amorphous InGaZnO4 (cooled at 3 K/ps), In atom (bonded to 5 O; 2.50 Å from the defect) (the higher in shift of 2 such) at an O vacancy holding two H (charge +2; as one H on metal and a hydroxyl; the missing O was bonded to 2 In and 1 Zn; nearest metals In at 2.1 Å, Zn at 2.1 Å, In at 2.2 Å, Ga at 2.9 Å and Zn at 3.4 Å) / r2SCAN (remark: not checked against measurements; a learned potential made the glass; without the cell's charged background, about 0.2 eV higher per unit of positive charge; with the core hole its sign may differ) / In 1s binding energy shift without final-state effects, relative to the In average in the defect-free film: 0.64 eV / initial-state ΔBE(In 1s) vs. the same atom without the defect: 0.70 eV
amorphous In-Zn oxide (In:Zn = 1:3), In atom (bonded to 6 O; 3.69 Å from the defect) at an O vacancy holding one H (charge +1; as H on metal; the missing O was bonded to 2 In and 2 Zn; nearest metals Zn at 1.8 Å, Zn at 2.3 Å, In at 2.5 Å, In at 2.6 Å and Zn at 2.8 Å) / r2SCAN (remark: not checked against measurements; a learned potential made the glass; without the cell's charged background, about 0.2 eV higher per unit of positive charge; with the core hole its sign may differ) / In 1s binding energy shift without final-state effects, relative to the In average in the defect-free film: 0.04 eV / initial-state ΔBE(In 1s) vs. the same atom without the defect: -0.05 eV
amorphous In-Ga-Zn oxide (In:Ga:Zn = 2:1:2), In atom (bonded to 5 O; to 6 O without the defect; 4.00 Å from the defect) at an O vacancy (charge +2; the missing O was bonded to 3 In; nearest metals In at 2.2 Å, In at 2.9 Å, In at 3.0 Å, Zn at 3.1 Å and Ga at 3.6 Å) / r2SCAN (remark: not checked against measurements; a learned potential made the glass; without the cell's charged background, about 0.2 eV higher per unit of positive charge; with the core hole its sign may differ) / In 1s binding energy shift without final-state effects, relative to the In average in the defect-free film: 0.15 eV / initial-state ΔBE(In 1s) vs. the same atom without the defect: -0.05 eV
non-crystalline In2O3, In atom (neighbours O at 2.10, 2.18, 2.22 and 2.32 Å; H at 1.78 Å; nearest metal In at 3.27 Å; 1.77 Å from the defect) at an O vacancy holding one H (charge +1; as H on metal; the missing O was bonded to 4 In; nearest metals In at 1.8 Å, In at 2.6 Å, In at 2.6 Å, In at 3.6 Å and In at 3.6 Å) / r2SCAN (remark: not checked against measurements; a learned potential made the glass; includes a lasting rearrangement of the glass; without the cell's charged background, about 0.2 eV higher per unit of positive charge; with the core hole its sign may differ) / In 1s binding energy shift without final-state effects, relative to the In average in the defect-free film: 0.21 eV / initial-state ΔBE(In 1s) vs. the same atom without the defect: -0.11 eV
amorphous In-Ga-Zn oxide (In:Ga:Zn = 5:1:3), In atom (bonded to 5 O; 3.97 Å from the defect) at an O vacancy (charge +2; the missing O was bonded to 1 Ga and 2 Zn; nearest metals Zn at 2.4 Å, Ga at 2.5 Å, Zn at 2.7 Å, Zn at 3.0 Å and Zn at 3.4 Å) / r2SCAN (remark: not checked against measurements; a learned potential made the glass; includes a lasting rearrangement of the glass; without the cell's charged background, about 0.2 eV higher per unit of positive charge; with the core hole its sign may differ) / In 1s binding energy shift without final-state effects, relative to the In average in the defect-free film: -0.03 eV / initial-state ΔBE(In 1s) vs. the same atom without the defect: -0.12 eV
amorphous In-Ga oxide (In:Ga = 3:1), In atom (bonded to 6 O; 3.80 Å from the defect) at an O vacancy holding one H (charge +1; as H on metal; the missing O was bonded to 4 In; nearest metals In at 2.1 Å, In at 2.2 Å, In at 2.3 Å, In at 3.0 Å and Ga at 3.3 Å) / r2SCAN (remark: not checked against measurements; a learned potential made the glass; without the cell's charged background, about 0.2 eV higher per unit of positive charge; with the core hole its sign may differ) / In 1s binding energy shift without final-state effects, relative to the In average in the defect-free film: 0.39 eV / initial-state ΔBE(In 1s) vs. the same atom without the defect: 0.20 eV
In-Ga-Zn oxide (amorphous, 3:1:2 metal atomic ratio), In atom (bonded to 4 O; 3.35 Å from the defect) at interstitial H (charge -1; as H on metal; nearest metals In at 1.7 Å, Ga at 2.9 Å, In at 3.0 Å, In at 3.4 Å and In at 3.4 Å) / r2SCAN (remark: not checked against measurements; a learned potential made the glass; usually not the lowest form at this charge; without the cell's charged background, about 0.2 eV higher per unit of positive charge; with the core hole its sign may differ) / In 1s binding energy shift without final-state effects, relative to the In average in the defect-free film: 0.56 eV / initial-state ΔBE(In 1s) vs. the same atom without the defect: 0.06 eV
amorphous In-Ga-Zn oxide (In:Ga:Zn = 10:1:1), In atom (bonded to 6 O and 1 H; to 6 O without the defect; 2.11 Å from the defect) at interstitial H (charge -1; as H on metal; nearest metals Zn at 1.8 Å, In at 2.0 Å, In at 2.1 Å, Zn at 3.2 Å and In at 3.3 Å) / r2SCAN (remark: not checked against measurements; a learned potential made the glass; usually not the lowest form at this charge; without the cell's charged background, about 0.2 eV higher per unit of positive charge; with the core hole its sign may differ) / In 1s binding energy shift without final-state effects, relative to the In average in the defect-free film: 0.09 eV / initial-state ΔBE(In 1s) vs. the same atom without the defect: -0.01 eV
amorphous In-Ga-Zn oxide (In:Ga:Zn = 1:1:2), In atom (bonded to 6 O; 3.76 Å from the defect) at interstitial H (charge +1; as a hydroxyl; nearest metals Ga at 2.4 Å, Zn at 2.5 Å, Zn at 2.6 Å, Zn at 2.8 Å and Ga at 2.9 Å) / r2SCAN (remark: not checked against measurements; a learned potential made the glass; without the cell's charged background, about 0.2 eV higher per unit of positive charge; with the core hole its sign may differ) / In 1s binding energy shift without final-state effects, relative to the In average in the defect-free film: 0.12 eV / initial-state ΔBE(In 1s) vs. the same atom without the defect: -0.01 eV
In-Ga-Zn oxide (amorphous, 4:2:3 metal atomic ratio), In atom (bonded to 6 O; 3.13 Å from the defect) at interstitial H (charge -1; as H on metal; nearest metals Zn at 1.6 Å, In at 2.1 Å, In at 2.9 Å, In at 3.0 Å and In at 3.1 Å) / r2SCAN (remark: not checked against measurements; a learned potential made the glass; usually not the lowest form at this charge; without the cell's charged background, about 0.2 eV higher per unit of positive charge; with the core hole its sign may differ) / In 1s binding energy shift without final-state effects, relative to the In average in the defect-free film: -0.56 eV / initial-state ΔBE(In 1s) vs. the same atom without the defect: 0.00 eV
amorphous In-Ga-Zn oxide (In:Ga:Zn = 2:1:1), In atom (bonded to 5 O and 1 H; to 6 O without the defect; 2.24 Å from the defect) at an O vacancy holding two H (charge +2; as one H on metal and a hydroxyl; the missing O was bonded to 2 In and 2 Zn; nearest metals Zn at 1.9 Å, In at 2.2 Å, In at 2.2 Å, Zn at 2.6 Å and Zn at 3.5 Å) / r2SCAN (remark: not checked against measurements; a learned potential made the glass; without the cell's charged background, about 0.2 eV higher per unit of positive charge; with the core hole its sign may differ) / In 1s binding energy shift without final-state effects, relative to the In average in the defect-free film: 0.66 eV / initial-state ΔBE(In 1s) vs. the same atom without the defect: 0.59 eV
In-Ga-Zn oxide (amorphous, 5:1:6 metal atomic ratio), In atom (with a share of the trapped electrons; neighbours O at 2.12, 2.14 and 2.25 Å; nearest metal In at 2.98 Å; 2.99 Å from the defect) at an O vacancy holding one H (charge -1; as H on metal; the missing O was bonded to 1 In, 1 Ga and 1 Zn; nearest metals Ga at 1.8 Å, Zn at 2.1 Å, In at 2.7 Å, In at 3.0 Å and Zn at 3.0 Å) / r2SCAN (remark: not checked against measurements; a learned potential made the glass; it may ionize in a larger cell; metals trap two of the electrons, and in HSE06 such forms are almost never as stable as charge +1; includes a lasting rearrangement of the glass; without the cell's charged background, about 0.2 eV higher per unit of positive charge; with the core hole its sign may differ) / In 1s binding energy shift without final-state effects, relative to the In average in the defect-free film: 0.36 eV / initial-state ΔBE(In 1s) vs. the same atom without the defect: 0.26 eV